First-principles data

Q: What does HSE06 on r2SCAN+rVV10 geometries give for P-substituted zinc blende GaN (4.17% of anion sites) (σ = 0, Ga48P2N46 supercell) (remark: not checked against measurements)?
A: The energy above the wurtzite phase is 18.0 meV per formula unit.